Calculated properties

* restructured a-Al2O3 with F after adsorption of 1.8 HF molecules per nm², removal of one surface atom as AlF3(g), surface unit cell of 1.11 nm²: rev-vdW-DF2//r2SCAN+rVV10 (remark: not checked against measurements; a rebuilt layer, which a real surface needn't reach; an upper bound; one patch of a glass that a learned potential made) lowest removal energy found among the sites, with any ligands supplied by the surface 2.83 eV
* Cu at the grain boundary of a Σ5 (001) twist bicrystal of fcc Rh, taking the place of rhodium atoms, 2.77 solute atoms per square nanometre: r2SCAN minimum Cu-Rh internuclear distance 2.46 Å, q_Bader(Cu solute) 0.21 e, increase in normal expansion over the pure, solute-free grain boundary -0.04 Å
* reaction RhF* + H* → Rh* + HF* on Si-terminated MnP-type RhSi(011) (axes b < a < c): harmonic transition-state theory on RPBE//rev-vdW-DF2 (remark: the saddle is only one stage's, and another may be higher; the barrier may be far too high, as the path may not begin at the reactant's lowest pose; the path may not begin at the reactant's pose; DFT didn't follow the whole path) log10 of the reverse rate coefficient in s⁻¹ per surface site at 300 °C, for unit coverages of the reacting species 8.3
* amorphous InZnO_x (In/Zn = 1/1), Zn atom (bonded to 4 O; 3.50 Å from the defect) at an O vacancy holding two H (charge 0; as two H on metals; the missing O was bonded to 2 In and 1 Zn; nearest metals Zn at 1.9 Å, In at 2.0 Å, In at 2.1 Å, In at 3.1 Å and In at 3.4 Å): r2SCAN (remark: not checked against measurements; a learned potential made the glass; includes a lasting rearrangement of the glass; with the core hole its sign may differ) initial-state chemical shift of the Zn 1s binding energy from its mean in the defect-free film 0.21 eV, ΔEB(Zn 1s, initial state) with respect to the same site in the defect-free cell 0.03 eV